Calculated properties

At the LDA level, Ti2Se3 (010) [P21/m] (slab thickness = 5.3 Å) (remark: doubtful: it includes the strain energy of another functional's geometry) shows a surface energy of 0.97 J m-2. According to HSE06, the (001) surface of Ti2TaNbO8 [Immm] (10.1 Å film) (remark: doubtful: it includes the strain energy of another functional's geometry) has a surface energy of 0.55 J m-2. At the PET-MAD-S 1.6 (machine-learned potential) level, MgZrPdAg (110) [F-43m] (slab thickness = 9.3 Å) shows a surface energy of 1.29 J m-2. According to PBEsol, LaZr2Ir2 (100) [I4/mmm] (slab thickness = 4.5 Å) has a surface energy of 1.54 J m-2. According to r2SCAN, YRh2Zn2 (100) [P4/mbm] (slab thickness = 7.2 Å) has a surface energy of 1.77 J m-2. According to HSE06, MgRuNiGa (110) [F-43m] (slab thickness = 10.5 Å) (remark: doubtful: it includes the strain energy of another functional's geometry) has a surface energy of 1.79 J m-2. According to PET-MAD-S 1.6 (machine-learned potential), MgYAu2 (10-10) [P63/mmc] (slab thickness = 12.0 Å) has a surface energy of 1.43 J m-2. According to HSE06, BaGeOsO6 (11-20) [P312] (slab thickness = 7.7 Å) has a surface energy of 0.36 J m-2. According to SevenNet-l3i5 (machine-learned potential), the (010) surface of CuBSe2 [Pna21] (3.7 Å film) has a surface energy of 0.15 J m-2. At the rVV10 level, TaRu3Al2 (110) [P4/mmm] (slab thickness = 4.3 Å) (remark: doubtful: it includes the strain energy of another functional's geometry) shows a surface energy of 2.52 J m-2. According to PBEsol, Zr5Se4 (110) [I4/m] (slab thickness = 14.6 Å) has a surface energy of 0.61 J m-2. At the MS0 level, BaCaAu2 (110) [Fm-3m] (slab thickness = 5.3 Å) (remark: doubtful: it includes the strain energy of another functional's geometry) shows a surface energy of 0.38 J m-2.